{"compound": "Cs₂Tl₂CaCl₆", "space_group": "#12", "method": "r²SCAN+rVV10", "shortest Ca–Cl bond length [Å]": 2.73, "shortest Tl–Cl bond length [Å]": 3.06, "shortest Cs–Cl bond length [Å]": 3.38}
{"compound": "Hf₄ZrIn", "space_group": "#12", "method": "r²SCAN", "distance between nearest hafnium atoms [Å]": 3.03, "shortest Hf–In bond length [Å]": 3.12, "shortest Hf–Zr bond length [Å]": 3.13}
{"compound": "Co₂CrV₃(PO₄)₆", "space_group": "#1", "method": "r²SCAN+U", "shortest P–O bond length [Å]": 1.50, "shortest V–O bond length [Å]": 1.85, "shortest Cr–O bond length [Å]": 1.92, "shortest Co–O bond length [Å]": 2.12}
{"compound": "Na₂AuGa₃", "space_group": "#8", "method": "r²SCAN", "distance between nearest gallium atoms [Å]": 2.58, "shortest Au–Ga bond length [Å]": 2.60, "shortest Na–Au bond length [Å]": 3.05, "shortest Na–Ga bond length [Å]": 3.07}
{"compound": "Ta4Nb5Pd2", "space_group": "P-1", "method": "r²SCAN", "distance between nearest niobium atoms [Å]": 2.79, "distance between nearest palladium atoms [Å]": 2.79, "distance between nearest tantalum atoms [Å]": 2.79}
{"compound": "Ta₂V₄Au₃C₃", "space_group": "#15", "method": "r²SCAN", "shortest V–C bond length [Å]": 2.02, "shortest Ta–C bond length [Å]": 2.14, "shortest V–Au bond length [Å]": 2.82}
{"compound": "Rb₄RuH₆", "space_group": "#167", "method": "r²SCAN", "shortest Ru–H bond length [Å]": 1.77, "shortest Rb–H bond length [Å]": 2.79}
{"compound": "LiLaIn₂Br₆", "space_group": "#14", "method": "r²SCAN+rVV10", "shortest Li–Br bond length [Å]": 2.72, "shortest La–Br bond length [Å]": 2.93, "shortest In–Br bond length [Å]": 3.21}
{"compound": "Ba2ZnGa3Sn4", "space_group": "P-4m2", "method": "r²SCAN", "shortest Ga–Sn bond length [Å]": 2.71, "shortest Zn–Sn bond length [Å]": 2.83, "shortest Ba–Zn bond length [Å]": 3.59}
{"compound": "MgI₂·8H₂O", "space_group": "#64", "method": "r²SCAN+rVV10", "shortest O–H bond length [Å]": 0.97, "shortest Mg–O bond length [Å]": 2.04, "shortest H–I bond length [Å]": 2.52}
{"compound": "K2GdF6", "space_group": "P-62m", "method": "r²SCAN", "shortest Gd–F bond length [Å]": 2.30, "shortest K–F bond length [Å]": 2.61}
{"compound": "Li₃TiF₈", "space_group": "#63", "method": "r²SCAN", "shortest Ti–F bond length [Å]": 1.84, "shortest Li–F bond length [Å]": 1.87}
{"compound": "Rb2PmTbO4", "space_group": "P2/m", "method": "r²SCAN", "shortest Tb–O bond length [Å]": 2.33, "shortest Pm–O bond length [Å]": 2.38, "shortest Rb–O bond length [Å]": 2.91}
{"compound": "BaAuScTe3", "space_group": "C2/m", "method": "r²SCAN+rVV10", "shortest Au–Te bond length [Å]": 2.71, "shortest Sc–Te bond length [Å]": 2.92, "shortest Ba–Te bond length [Å]": 3.32}
{"compound": "Rh₂FeGe", "space_group": "#123", "method": "r²SCAN", "shortest Rh–Fe bond length [Å]": 2.62, "shortest Rh–Ge bond length [Å]": 2.62}
{"compound": "Ca₂VN₃", "space_group": "#36", "method": "r²SCAN", "shortest V–N bond length [Å]": 1.79, "shortest Ca–N bond length [Å]": 2.33}
{"compound": "Ca₂Mn₇P₄", "space_group": "#31", "method": "r²SCAN", "shortest Mn–P bond length [Å]": 2.35, "shortest Ca–P bond length [Å]": 2.88}
{"compound": "Li₃La₂AlSn₄", "space_group": "#115", "method": "r²SCAN", "shortest Li–Sn bond length [Å]": 2.59, "shortest Al–Sn bond length [Å]": 2.79, "shortest Li–La bond length [Å]": 3.43}
{"compound": "W3CoB3", "space_group": "Cmcm", "method": "r²SCAN", "distance between nearest boron atoms [Å]": 1.90, "shortest Co–B bond length [Å]": 2.05, "shortest W–B bond length [Å]": 2.31}
{"compound": "La8AsSe3S4", "space_group": "R-3m", "method": "r²SCAN+rVV10", "shortest La–S bond length [Å]": 2.92, "shortest La–As bond length [Å]": 3.02, "shortest La–Se bond length [Å]": 3.06}
{"compound": "Sr2Zn2Sb3", "space_group": "C2/m", "method": "r²SCAN+rVV10", "shortest Zn–Sb bond length [Å]": 2.69, "shortest Sr–Sb bond length [Å]": 3.27}
{"compound": "NiRh₂F₁₁", "space_group": "#45", "method": "r²SCAN+U+rVV10", "shortest Rh–F bond length [Å]": 1.83, "shortest Ni–F bond length [Å]": 1.96}
{"compound": "Ba₃Ti₄Nb₄O₂₁", "space_group": "#15", "method": "r²SCAN", "shortest Ti–O bond length [Å]": 1.85, "shortest Nb–O bond length [Å]": 1.88, "shortest Ba–O bond length [Å]": 2.74}
{"compound": "CoRhF₆", "space_group": "#5", "method": "r²SCAN+U", "shortest Rh–F bond length [Å]": 1.91, "shortest Co–F bond length [Å]": 2.01}
{"compound": "Mg₃RhIr₂Sn₃", "space_group": "#189", "method": "r²SCAN", "shortest Rh–Sn bond length [Å]": 2.70, "shortest Ir–Sn bond length [Å]": 2.71, "shortest Mg–Ir bond length [Å]": 2.86}
{"compound": "Cu₃Te₂S₂", "space_group": "#12", "method": "r²SCAN", "shortest Cu–S bond length [Å]": 2.18, "shortest Cu–Te bond length [Å]": 2.62}
{"compound": "CrCuAl2", "space_group": "P4/mmm", "method": "r²SCAN", "shortest Cu–Al bond length [Å]": 2.57, "shortest Cr–Al bond length [Å]": 2.67}
{"compound": "Co5Ge3", "space_group": "Cmmm", "method": "r²SCAN", "shortest Co–Ge bond length [Å]": 2.32, "distance between nearest cobalt atoms [Å]": 2.48}
{"compound": "Ti₂Pd₃In₂", "space_group": "#166", "method": "r²SCAN", "shortest Ti–Pd bond length [Å]": 2.60, "shortest Pd–In bond length [Å]": 2.83}
{"compound": "LuAlO₃", "space_group": "#194", "method": "r²SCAN", "shortest Al–O bond length [Å]": 1.82, "shortest Lu–O bond length [Å]": 2.21}
{"compound": "Cu₂RhGa", "space_group": "#123", "method": "r²SCAN", "distance between nearest copper atoms [Å]": 2.54, "shortest Rh–Ga bond length [Å]": 2.54}
{"compound": "K3AgZr2Se6", "space_group": "C2/m", "method": "r²SCAN+rVV10", "shortest Zr–Se bond length [Å]": 2.71, "shortest Ag–Se bond length [Å]": 2.87, "shortest K–Se bond length [Å]": 3.14}